First-principles data

1. Ca$_{3}$CsI$_{6}$ [P$\bar{1}$, No. 2]: r2SCAN+rVV10 density 3.93 g cm⁻³, signed distance to the hull of all other phases (positive above) 80 meV per atom, atomization energy per atom 3.28 eV per atom
2. NiTiAs [F$\bar{4}$3m, No. 216]: r²SCAN density 6.76 g cm⁻³, signed distance to the hull of all other phases (positive above) 139 meV per atom, atomization energy per atom 4.76 eV per atom, DOS at E$_{F}$ 0.78 per eV per atom